| Crystal | Space group | Case | Theory | Remark | Result |
|---|---|---|---|---|---|
| Hf₂FeNi₆ | #12 | - | PBEsol+DMFT | - | maximum long-time d-shell magnetic moment in the paramagnetic phase 1.624 μ_B; highest instantaneous on-site magnetic moment of the d electrons 2.218 μ_B |
| MgZn₂S₂Se | #8 | neutral missing Mg atom (v_Mg), 36-atom cell, from the pure elements | DFT (r2SCAN) | - | formation enthalpy 5.8 eV |
| In5GaS8 | I-4 | - | DFT-PBEsol | - | lattice parameter a 9.041 Å; cell parameter along the c axis 7.795 Å |
| Ag₂CdSiSe₂Te₂ | #5 | Zn substituting for Ag (Zn_Ag), 12.5% Zn | DFT (LDA) | - | calculated HOMO-LUMO gap 0.000 eV |
| bismuth diselenide (BiSe₂) | #12 | atomically thin sheet, 1 layer | HSE06+D3 | - | calculated direct band gap 2.096 eV |
| Pd2AuCu4 | Cmcm | - | DFT-PBEsol | doubtful: it relaxed to a cell whose proportions differ from the given one's by over 8% | mean density of states in a window of roughly ±0.4 eV centred on EF 0.339 states/eV per atom; mixing energy relative to Au₃Cu₄ and Pd₃Cu₄ in the I4/mmm structure -28.88 meV per atom |
| CsLaTe₂ | #160 | - | DFT (r2SCAN) | - | formation enthalpy -1.8 eV atom⁻¹ |
| BaCuSi | P-6m2 | (11-20) surface, 6.2 Å film | hybrid DFT (HSE06) | - | work function 2.7 eV |
| La₄Pt₃Ag | #25 | Au substituting for Ag (Au_Ag), 1 in 4 | DFT-PBEsol | - | mean density of states in a window of roughly ±0.4 eV centred on EF 0.773 states/eV per atom |
| BaIrPdIn2 | P4/nmm | - | DFT (r2SCAN) | - | lattice parameter a 4.753 Å; cell parameter along the c axis 10.68 Å; density ρ 9.158 g/cm3; average nearest-neighbor distance 2.867 Å; minimum interatomic distance 2.684 Å |
| 2H-tin(IV) sulfide | - | neutral missing Sn atom (v_Sn), 27-atom cell | HSEsol | - | net spin magnetization integrated over the cell 4 μ_B; maximum local spin moment 0.403 μ_B |
| Mg3Zn4Se7 | R3m | As substituting for Se (site 7 of 7), 1 in 21 | r²SCAN+D4 | - | ΔE_sub 3.1 eV |
| 3R-silver indium oxide | - | Re substituting for In (Re_In), 1 in 7 | DFT (r2SCAN) | doubtful | ΔE_sub 1.9 eV |
| Ir₂CuZn₅ | #139 | neutral missing Zn atom (v_Zn) (next to 4 Ir and 8 Zn), 32-atom cell | DFT (r2SCAN) | - | mean density of states in a window of roughly ±0.4 eV centred on EF 0.320 states/eV per atom |
| Cu₃Si₂ (0001) | #166 | 9.8 Å film | AM05 | - | calculated energy gap 0.0 eV |
| Hf₂Ti₂SnS₁₀ | #12 | - | PET-MAD-S 1.6+D3(BJ) (machine-learned potential) | without LO-TO splitting | highest-frequency Γ mode without LO–TO splitting 366 cm-1 |